Calculated properties

formula & symmetry & system & theory & remark & result \\
\hline
C₃HfTa₂ & Immm, no. 71 & - & DFT (PBE) & without LO-TO splitting & top zone-centre optical mode 637 cm^-1 \\
(101̄1)-oriented BaCd₂P₂ surface & P3̄m1, no. 164 & slab thickness = 3.4 Å & SevenNet-0 (machine-learned potential) & - & surface energy 0.38 J/m^2 \\
GeSiO4 & P21 & (001) surface, 7.0 Å film & PET-OMat-S (machine-learned potential) & - & surface energy 1.41 J/m^2 \\
ordered Sn₀.₁₂₅Ge₀.₈₇₅ & Pmm2, no. 25 & arsenic dopant on a tin site, substituted fraction x = 1/4 & DFT (PBE) & doubtful & electronic DOS in a window of about ±0.4 eV centered on the Fermi energy 0.127 states/eV per atom \\
(1 1 0)-oriented S₄SnTi surface & Imma, no. 74 & slab thickness = 10.2 Å & DFT-LDA & - & ionization potential 6.15 eV \\
Pb₃S₃Se₂Sn₃Te & Cm, no. 8 & - & SevenNet-0 (machine-learned potential) & - & formation energy per atom -0.46 eV atom⁻¹ \\
TiPdSi & F-43m & - & HSE03 & - & calculated direct gap Eg,dir 1.932 eV \\
RbHgF3 & Pm-3m & - & RPBE & - & bulk elastic modulus 54 GPa \\
(112̄0)-oriented BeMgO₂ surface & P3m1, no. 156 & slab thickness = 7.6 Å & HSE06@PBE & - & calculated direct gap Eg,dir 5.014 eV \\
kyanite (Al₂O₅Si) & - & cadmium dopant on an aluminum site (site 3 of 4), substituted fraction x = 1/8 & r2SCAN meta-GGA & - & cell length a 5.691 Å; b-axis lattice constant 7.248 Å; c 7.986 Å; doped-site bond distance d_avg, averaged over the 6 nearest neighbours 2.157 Å; ΔV/V (per-atom volumes) 5.442 % \\
C₂Ga₁₃ & R3̄m, no. 166 & - & DFT (PBEsol) & doubtful & electronic DOS in a window of about ±0.4 eV centered on the Fermi energy 0.249 states/eV per atom \\
AlGa₃In₂N₆ & Cm, no. 8 & - & PET-OMAD-S (machine-learned potential) & - & V/N 12.5 A^3/atom \\
(112̄0)-oriented C₂NbZr surface & R3̄m, no. 166 & slab thickness = 4.9 Å & DFT (PBE) & - & surface energy 3.25 J/m^2 \\
AgInLi₂ & F4̄3m, no. 216 & neutral antisite indium on the silver sublattice, periodic cell with 32 atoms & r2SCAN meta-GGA & - & electronic DOS in a window of about ±0.4 eV centered on the Fermi energy 0.308 states/eV per atom \\
CuO₂Sn & P4mm, no. 99 & sheet, 2-layer & PBE+D3(BJ) & - & cleaving energy 0.39 J/m^2 \\
SnPbSe2 & P4/mmm & - & DFT-LDA & - & highest zone-center phonon frequency of the computed cell 105.4 cm^-1 \\